Calculated properties

Within r2SCAN, an O atom (neighbours Ga at 1.82 Å (which has 4 O), Ga at 1.83 Å (4 O), In at 2.10 Å (5 O)) in low-density a-InGaZnO₄ (ρ = 5.53 g/cm³) (quenched, defect-free, sample ID 8) (remark: not checked against measurements; a learned potential made the glass) is found to have an O 1s binding energy shift without final-state effects, relative to the O average in the defect-free film of 0.06 eV.